First-principles data

Crystal; Space group; Theory; Remark; Alloy formation enthalpy from the C2/m parent compounds Ga2AlTe3 and In2AlTe3 [meV atom⁻¹]
AlGaInTe3; Cm, no. 8; PBEsol+D3(BJ); doubtful: it includes the strain energy of another functional's geometry; 7.211